crystal & case & theory & remark & result \\
\hline
hydrogen-doped β-Ga2O3 (C2/m) at a doping level of 6.3×10²⁰ cm⁻³ (1.11% of the oxygen sites) & neutral dopant in a periodic supercell, site coordinated by 3 Ga (1 tetrahedral), undoped r2SCAN lattice parameters, C_s site symmetry, without SOC & r²SCAN & the same calculation in HSE06 missed its lab check; another form is close in energy, and other methods may prefer it & Burstein–Moss shift of the undoped host at the same electron concentration in the rigid-band approximation 0.845 eV; optical effective mass of the undoped host in the rigid-band approximation at the same electron concentration 0.390 m₀; bare plasma energy for the same number of electrons in the rigid bands of the undoped host 1.50 eV \\
P6_3mc GaN with a substitutional Be_Ga concentration of 9.2×10²⁰ cm⁻³ (2.08% of Ga sites) & periodic charge-neutral doping, pristine r2SCAN lattice constants, SOC not included & HSE06 on r2SCAN geometries & this method missed its lab check & doping-induced increase in optical bandgap 0.196 eV; optical m* for p-type carriers 1.32 m₀; unscreened plasma frequency 0.979 eV \\
SnO2 (P42/mnm) with W on 4.17% of the Sn sites (1.1×10²¹ cm⁻³) & periodic array of neutral dopants, at the undoped r2SCAN lattice, no spin-orbit coupling & LAK on r2SCAN geometries & the same calculation in HSE06 missed its lab check; dopant states pin the Fermi level, so the carrier count is an estimate & Burstein–Moss shift of the undoped host at the same electron concentration in the rigid-band approximation 1.046 eV; optical effective mass of the undoped host in the rigid-band approximation at the same electron concentration 0.357 m₀; bare plasma energy for the same number of electrons in the rigid bands of the undoped host 1.56 eV \\
silicon-doped InP (F-43m) with a dopant concentration of 6.1×10²⁰ atoms/cm³ (3.12% of the indium replaced) & periodic dopant array, charge state q = 0, cell fixed to the undoped r2SCAN+rVV10 lattice, no SOC & HSE06 on r2SCAN geometries & this method missed its lab check; the sampled k-points may miss some valleys & optical gap widening in a charged cell of the undoped host with as many extra electrons and a uniform positive background 1.061 eV; Drude effective mass of the pure host with as many conduction electrons on a homogeneous positive background 0.266 m₀; unscreened plasma frequency of the undoped host with the same number of electrons in a jellium background 1.78 eV \\
P42/mnm SnO2 with [As_Sn] = 1.1×10²¹ cm⁻³ (4.17% of Sn sites) & periodic charge-neutral doping, pristine r2SCAN lattice constants, SOC not included & TASK on r2SCAN geometries & the same calculation in HSE06 missed its lab check & Burstein–Moss shift of the undoped host at the same electron concentration in the rigid-band approximation 1.405 eV; optical effective mass of the undoped host in the rigid-band approximation at the same electron concentration 0.414 m₀; bare plasma energy for the same number of electrons in the rigid bands of the undoped host 1.96 eV \\
tellurium-doped InP (F-43m) with a dopant concentration of 6.1×10²⁰ atoms/cm³ (3.12% of the phosphorus replaced) & periodic dopant array, charge state q = 0, cell fixed to the undoped r2SCAN+rVV10 lattice, no SOC & HSE06 on r2SCAN geometries & this method missed its lab check; the sampled k-points may miss some valleys & optical gap widening in a charged cell of the undoped host with as many extra electrons and a uniform positive background 1.061 eV; Drude effective mass of the pure host with as many conduction electrons on a homogeneous positive background 0.266 m₀; unscreened plasma frequency of the undoped host with the same number of electrons in a jellium background 1.78 eV \\
Al-doped Ge (Fd-3m, 6.8×10²⁰ cm⁻³, 1.56 at.% substitutional Al) & regularly spaced neutral dopants, constrained to the pristine r2SCAN cell, no SO coupling, CBM assigned to the L point & r²SCAN & the same calculation in HSE06 missed its lab check & doping-induced increase in optical bandgap 0.618 eV; optical m* for p-type carriers 0.290 m₀; unscreened plasma frequency 1.80 eV \\
Ge (Fd-3m) with Bi on 3.12% of the Ge sites (1.4×10²¹ cm⁻³) & periodic array of neutral dopants, at the undoped r2SCAN lattice, no spin-orbit coupling, conduction band edge taken at L & LAK on r2SCAN geometries & the same calculation in HSE06 missed its lab check; the sampled k-points may miss some valleys & optical gap widening in a charged cell of the undoped host with as many extra electrons and a uniform positive background 0.470 eV; Drude effective mass of the pure host with as many conduction electrons on a homogeneous positive background 0.214 m₀; unscreened plasma frequency of the undoped host with the same number of electrons in a jellium background 2.97 eV \\